Calculations on an O atom (bonded to 1 In and 2 Ga; 2.32 Å from the defect) at interstitial H (charge +1; as a hydroxyl; nearest metals Ga at 2.4 Å, Zn at 2.5 Å, Zn at 2.7 Å, Zn at 2.8 Å and Ga at 3.0 Å) in amorphous InGaZnO4 with r²SCAN (remark: such values missed their lab check; a learned potential made the glass) yield an electric quadrupole coupling constant C_Q of the O-17 nucleus of 5.37 MHz and an asymmetry parameter η of the electric field gradient tensor of 0.20.